1. C14 Laves phase Tc2Zr: r²SCAN interband ε2 (3 eV) 24, interband ε2 (5 eV) 14
2. BaPd2Si2 [Cmcm]: r²SCAN interband ε2 (3 eV) 7.6, interband ε2 (5 eV) 5.6
3. Ti [Ibam]: r²SCAN interband ε2 (3 eV) 20, interband ε2 (5 eV) 7.2
4. La4CSeS2 [P2/m, #10]: r2SCAN+rVV10 interband ε2 (0.5 eV) 33, interband ε2 (0.75 eV) 12, interband ε2 (1 eV) 7.5, interband ε2 (1.25 eV) 3.9, interband ε2 (1.5 eV) 4.0, interband ε2 (2 eV) 3.6
5. Sn3Ir4Si [Pm, #6]: r²SCAN interband ε2 (0.5 eV) 33, interband ε2 (0.75 eV) 18, interband ε2 (1 eV) 20, interband ε2 (1.25 eV) 23, interband ε2 (1.5 eV) 22, interband ε2 (2 eV) 16
6. BaAuInAl2 [I4mm]: r²SCAN interband ε2 (0.5 eV) 28, interband ε2 (0.75 eV) 22, interband ε2 (1 eV) 23, interband ε2 (1.25 eV) 29, interband ε2 (1.5 eV) 21, interband ε2 (2 eV) 21
7. ScTaRu2 [Pmma]: r²SCAN interband ε2 (0.5 eV) 28, interband ε2 (0.75 eV) 30, interband ε2 (1 eV) 27, interband ε2 (1.25 eV) 24, interband ε2 (1.5 eV) 25, interband ε2 (2 eV) 26
8. MgB [Fmmm]: r²SCAN interband ε2 (3 eV) 19, interband ε2 (5 eV) 1.7
9. SnRh5Mg4 [P4/mmm, #123]: r²SCAN interband ε2 (0.5 eV) 62, interband ε2 (0.75 eV) 38, interband ε2 (1 eV) 23, interband ε2 (1.25 eV) 20, interband ε2 (1.5 eV) 17, interband ε2 (2 eV) 15
10. AlGa2Ti3 [C2/c, #15]: r²SCAN interband ε2 (0.5 eV) 53, interband ε2 (0.75 eV) 38, interband ε2 (1 eV) 32, interband ε2 (1.25 eV) 31, interband ε2 (1.5 eV) 29, interband ε2 (2 eV) 23
11. Pt4PdMg [P21/m, #11]: r²SCAN interband ε2 (0.5 eV) 145, interband ε2 (0.75 eV) 80, interband ε2 (1 eV) 55, interband ε2 (1.25 eV) 38, interband ε2 (1.5 eV) 29, interband ε2 (2 eV) 18
12. Ti6Ge2Si [P-62m, #189]: r²SCAN interband ε2 (3 eV) 20, interband ε2 (5 eV) 10